Calculated properties

Calculations on Sr2VSe4 (I4/mmm) with DFT (LDA) yield a calculated band gap of 0.00 eV.
Calculations on MgCdSn4O6 (Pm) (+2% biaxial strain in the (001) plane) with MACE-MPA-0+D3(BJ) (machine-learned potential) yield an energy relative to the unstrained structure of 1.527 meV per atom and an average of the two in-plane principal stresses (tension taken as positive) of 0.770 GPa.
With DFT (LDA), we obtain for orthorhombic carbon dioxide (CO2) (C222_1) a CBM effective mass of 1.40 m_e.
With DFT-r2SCAN, we obtain for tetragonal ZnGaAlS4 (zinc gallium aluminum sulfide) (I-4) a lattice constant a of 5.305 Å, a c of 10.39 Å, a ρ_calc of 3.298 g/cm3 and an average nearest-neighbor distance ⟨dNN⟩ of 2.276 Å.
Calculations on trigonal InGa3Al4N8 (indium gallium aluminum nitride) (P3m1) (+1.5% uniaxial strain along [0001]) with DFT-HSE06 yield a calculated band gap of 2.44 eV.
Calculations on tetragonal NbRu5Si4 (niobium ruthenium silicide) (P4/mmm) with PET-OMat-S (machine-learned potential) yield a ΔEf of -0.56 eV atom⁻¹.
With GFN1-xTB (tight binding), we obtain for cubic As3B4Sb (P-43m) a GH of 113.4 GPa, a Young's modulus E in the Hill approximation of 270.4 GPa, an elastic tensor component C11 of 263.4 GPa, an elastic tensor component C12 of 88.08 GPa and an elastic tensor component C44 of 134.7 GPa.
Calculations on TaRu (P4/mmm) (+1% biaxial strain in the (100) plane) with DFT-HSE06 yield a density of states within about 0.2 eV of the Fermi energy of 0.636 states/eV per atom and an average Fermi velocity of 7.269 10⁵ m/s.
With DFT-PBEsol, we obtain for MgV2O5 (Cmcm) (-1.2% uniaxial strain along [001]) a magnetic moment per atom of 0.25 μB per atom.
With rev-vdW-DF2, we obtain for trigonal Mo2S7TeW2 (P3m1) a ΔEf of -0.87 eV atom⁻¹.
With DFT-PBEsol, we obtain for tetragonal AgCaFTe (P4/nmm) (+0.5% uniaxial strain along [001]) a mean atomic volume of 20.1 Å3/atom.
With WC, we obtain for tetragonal Cr-Cu compound CrCu2 (I4/mmm) (on the lattice of CrAu2) a density of states within about 0.4 eV of the Fermi energy of 0.586 states/eV per atom and a maximum local spin moment of 3.432 μ_B.
Calculations on tetragonal Rh2CoSi (rhodium cobalt silicide) (I4/mmm) with DFT-PBEsol yield a density of states within about 0.2 eV of the Fermi energy of 0.975 states/eV per atom, an average Fermi velocity of 2.684 10⁵ m/s, a spin polarization P close to the Fermi level of -37.02 %, a maximum local spin moment of 1.578 μ_B, a magnetocrystalline anisotropy energy (MAE, easy axis positive) of -0.174 meV per atom and an E_MCA/V (easy axis positive) of -2.272 MJ/m³.
With DFT-HSE06, we obtain for trigonal F6Li2Te (P-31c) an E − E(P-31m order, 67% unlike pairs) of 53.13 meV per atom.
Calculations on triclinic AuClI2Rb4 (P-1) with DFT-HSE06 yield a calculated band gap of 3.72 eV.
With HSE06+D3, we obtain for SbS2 (C2/m) a ρ_calc of 3.951 g/cm3, an average nearest-neighbor distance ⟨dNN⟩ of 2.305 Å, a lattice constant a of 12.32 Å, a b lattice parameter of 3.890 Å, a c of 7.017 Å and a conventional-cell β of 111.7 deg.